First-principles data

Crystal  Case  Functional  Remark  Net Ru growth per cycle (200 °C) [atoms/nm²]
Ru deposition on an Ru(0001) substrate by thermal ALD with sequential exposures to RuO4 and then SiH(CH3)3  doses: 10 Pa for 2 s then 100 Pa for 10 s, with 5 s purges  a mean-field microkinetic model on r2SCAN+rVV10//rev-vdW-DF2 (worse than guessing on published processes)  this model missed its lab check; no growth of Ru, with solid C favoured; that may be false, as this functional puts deposition too far uphill  0.00